Simulation summary

HSE06 run on sapphire (Al2O3), H at an interstitial site adjacent to a Zn dopant on an Al site (H_{i}–Zn_{Al}), charge +1, spin 1/2, about C1 symmetry, nucleus: Al with 6 O at 1.82 to 1.98 Å, 1.89 Å from the atom with the most spin (remark: the isotropic part lacks core polarization) finished: a_iso(²⁷Al) = -24.1 MHz, ²⁷Al anisotropic hyperfine constant b (A∥ = a + 2b) = 0.98 MHz
PBEsol ΔSCF on r2SCAN+rVV10 geometries run on bixbyite-phase Y2O3(111) after hydroxylation, with 3.1 OH/nm² in bridging positions, C atom (in C2H5Zn; bonded to 3 H and C) of the adsorbed product of the step O-H* + ZnEt2 → O-ZnEt* + C2H6, coverage 0.52 per nm² (remark: its lab check passed, but had no case like this; the product may have lower forms) finished: C 1s core-level binding energy (CLBE, from the surface's pre-adsorption vacuum level, aligned to one measured peak) = 288.95 eV
HSE06 on r2SCAN geometries run on In-Ga-Zn oxide (amorphous, 1:4:1 metal atomic ratio), Ga atom (bonded to 5 O; 3.39 Å from the defect) at an O vacancy (charge +2; the missing O was bonded to 2 Ga and 1 Zn; nearest metals Ga at 2.1 Å, Ga at 2.4 Å, Ga at 2.8 Å, Ga at 3.0 Å and Zn at 3.2 Å) (remark: such values missed their lab check; a learned potential made the glass) finished: NQCC C_Q for Ga-71 = -9.5 MHz
r2SCAN run on an extra Be atom in amorphous Ru50Ti50, relaxed from the largest voids, mean over sites (remark: a learned potential made the glass) finished: Be magnetic moment at the energy minimum = 0 μ_B, shortest interatomic distance from Be after relaxation = 2.23 angstrom
HSE06 run on O interstitial near the amorphous ZrO2/amorphous Al2O3 interface, 5.3 Å into the amorphous ZrO2 from interface 1, bonded to 1 O + 2 Zr at charge +2, bonded to 3 Zr at charge -2 (remark: one site in one model; this method missed its lab check) finished: ε(+1/0) − E_VBM, a-ZrO2 = 1.57 eV, CTL (+1/0) depth below the a-ZrO2 CBM = 3.49 eV, ε(+1/0) − E_VBM, a-Al2O3 = 1.59 eV, CTL (+1/0) depth below the a-Al2O3 CBM = 3.84 eV
HSE06 run on polar orthorhombic HfO2 (Pca21), Sc dopant on a Hf site adjacent to a F dopant on an O site (Sc_{Hf}–F_{O}), charge -1, spin 1/2, on the O site with 3 Hf at a mean 2.10 Å, about C1 symmetry, nucleus: O with 4 Hf at 2.11 to 2.25 Å, 2.25 Å from the atom with the most spin (remark: this charge is never the stable one; the electron may be partly the host's own) finished: ¹⁷O A-tensor eigenvalue of smallest magnitude = -7.44 MHz, oxygen-17 hyperfine interaction tensor eigenvalue with the middle absolute value = -7.84 MHz, ¹⁷O A-tensor eigenvalue of largest magnitude = -28.2 MHz, A_iso^core(¹⁷O) = 4.58 MHz
rev-vdW-DF2 run on amorphous InGaZnO4 slab bearing 6.9 OH per square nanometer of surface, band of the bend of OH bonded to two Zn (the lower in wavenumber of 2 such; one mode per cell) at the reacting site after the step O-H* + O-ZnEt* → (O)2Zn* + C2H6 (earlier: ZnEt2 binds at O-H and loses Et as C2H6), 1.2 nm² cell (remark: not checked against measurements; one small patch, and a learned potential made the glass; the product may have lower forms; less sure, as it couples to atoms that were held) finished: IIR per cell (E ⊥ surface) = 2.5 km/mol
r2SCAN+rVV10//rev-vdW-DF2 run on O3 adsorbed on the Ir(211) surface with 1.6 preadsorbed Cp ligands per nm², 1.82 nm² cell (remark: the same calculation in rev-vdW-DF2 missed its lab check on clean surfaces; includes a transfer of charge that depends on the cell, and is probably overstated; an adsorbed state may be short-lived; only a state on top of the layer, and a chemisorbed one may have been missed; it may split as it lands) finished: adsorption energy ΔE_ads (exothermic negative) = -0.82 eV
RPBE//r2SCAN+rVV10 run on bare (110) surface of rutile GeO2, etch step CH3F(g) → CH3 (on 1 O) + F (on 1 Ge) (CH3F breaking its C-F bond), 1.07 nm² cell (remark: not checked against measurements; sensitive to the slab's thickness) finished: barrier height ΔE‡ above the adsorbed pre-reaction complex = 1.52 eV, saddle-point energy relative to the separated-reactant asymptote = 1.53 eV, Ea,rev = 2.48 eV
r2SCAN+rVV10 on r2SCAN geometries run on Ir atom inserted into amorphous AlN, mean over cells' lowest sites (remark: not checked against measurements; a learned potential made the glass; charge or spin leaves the guest in some cells) finished: (2+/+) charge transition level above the VBM = 0.19 eV
rev-vdW-DF2 run on NiCp(NO) adsorbed on Ni/Si-terminated NiSi(111) precovered with 2.6 Si per nm², 1.16 nm² cell (remark: this method missed its lab check on clean surfaces; an adsorbed state may be short-lived) finished: adsorption energy ΔE_ads (exothermic negative) = -1.89 eV, adsorption energy difference from the bare surface (positive if weaker) = 0.88 eV
r2SCAN run on interstitial molecular N2 in amorphous indium zinc oxide (In:Zn = 1:5), at a site beside a void where it rests at charge 0 as an N2 molecule, with N bonded to no metal, and N bonded to no metal, Fermi level at the conduction band minimum, against N2 gas (remark: a learned potential made the glass; not checked against measurements; without dispersion; one site in one model; includes a lasting rearrangement of the glass) finished: charged-state formation energy (q = 0) = 1.41 eV
optB88-vdW//rev-vdW-DF2 run on reaction Ru(CH2CHCH2)2(cod)* → Ru(CH2CHCH2)2* + cod* on Ru(0001) precovered with 1.9 CH2CHCH2 per nm², 1.59 nm² cell, cod: 1,5-cyclooctadiene (remark: the same calculation in rev-vdW-DF2 missed its lab check on clean surfaces' barriers; DFT didn't follow the whole path; the saddle is mainly another motion than the bond's breaking; the clean surface's value is doubtful) finished: ΔEa,app (covered − clean), with gas-phase reference states = 0.64 eV
r2SCAN run on amorphous ternary oxide containing indium and gallium in a mole ratio of 1 to 1, O atom (neighbours Ga at 1.80 Å (which has 4 O), In at 2.07 Å (6 O), In at 2.20 Å (4 O); 2.87 Å from the defect) at an O vacancy with one H 2.6 Å away (charge -1; as H on metal; the missing O was bonded to 2 In and 1 Ga; the metals nearest to the vacant site are Ga at 1.6 Å, In at 1.9 Å, In at 2.0 Å, Ga at 3.6 Å and In at 3.7 Å) (remark: not checked against measurements; a learned potential made the glass; metals trap two of the electrons, and in HSE06 such forms are almost never as stable as charge +1; without the cell's charged background, about 0.2 eV higher per unit of positive charge; with the core hole its sign may differ) finished: initial-state ΔBE(O 1s) vs. the O mean in the defect-free film = 0.11 eV, initial-state O 1s core-level shift (CLS) from the same atom's binding energy in the pristine structure = -0.28 eV
HISS run on rutile TiO2 (P42/mnm), Cu on Ti's site, net spin 4 μB at charge +1 and 3 μB at charge 0 (remark: the same atoms are lower as another defect; depends on the cell's size) finished: total mass-weighted distortion ΔQ (+1/0) = 3.02 amu^½ Å, largest atomic displacement between the +1 and 0 charge states = 0.23 angstrom
r2SCAN run on amorphous ternary oxide containing gallium and zinc in a mole ratio of 1 to 5, O atom (bonded to 1 Ga and 3 Zn; 3.76 Å from the defect) at an O vacancy (charge +2; the missing O was bonded to 4 Zn; nearest metals Zn at 2.1 Å, Zn at 2.4 Å, Zn at 2.5 Å, Zn at 2.5 Å and Zn at 3.0 Å) (remark: not checked against measurements; a learned potential made the glass; without the cell's charged background, about 0.2 eV higher per unit of positive charge; with the core hole its sign may differ) finished: initial-state ΔBE(O 1s) vs. the O mean in the defect-free film = 0.11 eV, initial-state O 1s core-level shift (CLS) from the same atom's binding energy in the pristine structure = -0.35 eV
TASK on r2SCAN geometries run on Si3Ge (space group P-4m2) in which Ga replaces 1.56% of the Ge atoms (1.9×10²⁰ cm⁻³), ordered alloy, periodic array of neutral dopants, at the undoped r2SCAN lattice, no spin-orbit coupling (remark: not checked against measurements) finished: number of valence-band holes per acceptor = 1
G0W0 from r2SCAN + r2SCAN+rVV10 relaxation energies run on 2H-MoSe2 (P63/mmc), Bi on Se's site (remark: spin-orbit coupling matters here, and is left out; not converged with the cell's size; not checked against measurements) finished: (0/-) charge transition level above the VBM = 0.26 eV
rev-vdW-DF2 run on SiCl3F(ads) on Ti5Si3(0001) with Si/Ti termination (remark: this method missed its lab check on binding energies; the program warned about an electronic state) finished: harmonic Gibbs free energy of adsorption at 10 Pa and 200 °C = -1.12 eV, harmonic Gibbs free energy of adsorption at 10 Pa and 300 °C = -0.87 eV, harmonic Gibbs free energy of adsorption at 10 Pa and 400 °C = -0.62 eV
r2SCAN ΔSCF on r2SCAN+rVV10 geometries run on Cu(111) (clean surface), Cu atom (in C10H14CuO4; bonded to 2 O and C, and to 3 Cu of the surface) of the adsorbed product of the step Cu(acac)2 → Cu(acac)* + acac*, coverage 1.14 per nm² (remark: its lab check passed, but had no case like this; the product may have lower forms; less sure for a transition metal in a compound) finished: Cu 2p3/2 binding energy (referenced to the Fermi level, calibrated to one measured line) = 931.87 eV, Cu 2p3/2 core-level shift with respect to the substrate line = -0.93 eV, Cu 2p3/2 CLS in the initial-state approximation, relative to the substrate peak = -1.16 eV, final-state contribution to the Cu 2p3/2 core-level shift relative to the substrate peak = 0.23 eV
rev-vdW-DF2 run on Al(CH3)2Cl* → Al(CH3)Cl* + CH3* on PF3-precovered (3.0 nm⁻²) Al/Rh-terminated RhAl(110), 1.01 nm² cell finished: length of the breaking Al-C bond in the transition state = 3.21 angstrom, magnitude of the TS imaginary frequency with the slab atoms held fixed = 60 cm^-1, total net Bader charge of the adsorbed species in the TS geometry = 0.18 e, change in forward activation energy on including zero-point energy = -0.04 eV
LAK on r2SCAN geometries run on amorphous In-Ga-Zn oxide (In:Ga:Zn = 1:2:1), O atom (bonded to 2 Ga and 1 Zn; 2.73 Å from the defect) at an O vacancy with one H 2.3 Å away (charge -1; as H on metal; the missing O was bonded to 1 In, 2 Ga and 1 Zn; the metals nearest to the vacant site are Ga at 1.6 Å, In at 1.7 Å, Ga at 2.5 Å, Zn at 2.6 Å and In at 3.7 Å) (remark: such values missed their lab check; a learned potential made the glass; metals trap two of the electrons, and in HSE06 such forms are almost never as stable as charge +1) finished: ¹⁷O quadrupolar coupling constant C_Q = 5.05 MHz
HISS run on HfZrO4 (Pc), oxygen divacancy (Va_{O}–Va_{O}), on the O site with 2 Hf + 2 Zr neighbours at a mean 2.19 Å and the O site with 2 Hf + 2 Zr neighbours at a mean 2.19 Å, net spin 1 μB at charge -1 and 0 μB at charge -2, in a metastable form at charge -2 (remark: one charge is never the lowest (negative U); the host also self-traps holes; such values missed their lab check) finished: photon energy of vertical emission on hole capture at charge -2, if radiative = 5.21 eV
PW6B95-D3(BJ)//ωB97X-D3(BJ) run on pre-reactive complex for the protonolysis reaction CuI + H2O2 → Cu(OOH) + HI in the gas phase, singlet (remark: not checked against measurements) finished: relative enthalpy ΔH at 298 K (isolated reactants taken as zero) = -78.9 kJ mol⁻¹